Within r2SCAN+rVV10, KPbAs [P63mc] is found to have a nearest-neighbour bond length d(Pb–As) of 2.82 Å and a nearest-neighbour bond length d(K–As) of 3.23 Å.
Cr4AuGaC2 [P-6m2] was studied in r²SCAN, where its R at λ = 450 nm equals 43 %, its R at λ = 550 nm equals 49 %, its R at λ = 633 nm equals 57 % and its R at λ = 650 nm equals 58 %.
Fe6SiB2 [Immm] was studied in r²SCAN, where its E_form equals -0.2 eV per atom.
RhUSi [Pnma] was studied in r²SCAN, where its main component V_zz of the EFG tensor at Rh equals -3.26 ×10²¹ V/m², its η of the EFG at Rh equals 0.30, its main component V_zz of the EFG tensor at Si equals 1.59 ×10²¹ V/m² and its η of the EFG at Si equals 0.80.
CaNi2AsP [I4mm] was studied in r²SCAN, where its occupation n_3p per P atom equals 4.0 and its band center ε_3p − E_F of occupied P states equals -4.74 eV.
Within r²SCAN, Rh3NbTa2 [Pmma] is found to have a main component V_zz of the EFG tensor at Ta of -2.89 ×10²¹ V/m², a η of the EFG at Ta of 0.84, an absolute value of eQV_zz/h at the tantalum nucleus of 221 MHz, a highest Ta NQR frequency of 43.8 MHz, a main component V_zz of the EFG tensor at Nb of 2.13 ×10²¹ V/m² and a η of the EFG at Nb of 0.43.
CrVI6 [C2/c] was studied in r2SCAN+U+rVV10, where its average spin moment per Cr atom including induced moments equals 3 μ_B and its average spin moment per V atom including induced moments equals 2 μ_B.
Within r²SCAN, Au4Cu [C2/m] is found to have a C_abs/V of a small sphere in water (400–700 nm) of 31 μm²/μm³ and a C_abs/V of a small sphere in water (700–1350 nm) of 1.2 μm²/μm³.
CrTiO8S [P1] was studied in r²SCAN, where its shear modulus G equals 18.8 GPa, its Young's modulus (Y) equals 47.6 GPa, its Poisson's ratio (μ) equals 0.27, its mass density equals 2.66 g/cc, its bulk modulus under hydrostatic loading equals 33.9 GPa and its elastic anisotropy index Aᵁ equals 1.1.
Co3La [Pmmn] was studied in r²SCAN, where its average QTAIM charge of La equals 1.38 e and its average QTAIM charge of Co equals -0.46 e.
Within r²SCAN, Gd3MnGaS7 [P63] is found to have an absolute value of eQV_zz/h at the manganese nucleus of 1.65 MHz, a highest Mn NQR frequency of 0.495 MHz, a main component V_zz of the EFG tensor at Ga of -0.48 ×10²¹ V/m², a η of the EFG at Ga of 0.04, an absolute value of eQV_zz/h at the gallium nucleus of 1.98 MHz and a highest Ga NQR frequency of 0.991 MHz.
NdSrIO6 [P-31c] was studied in r²SCAN, where its m*_DOS (electrons) equals 0.68 m0, its CB effective density of states at 300 K equals 1.4e+19 per cm³, its gap to the next-higher conduction band equals 0.42 eV, its effective mass of a hole (m*_h) equals 7.1 m0, its m*_DOS,h equals 13 m0 and its effective DOS N_v (T = 300 K) equals 1.1e+21 per cm³.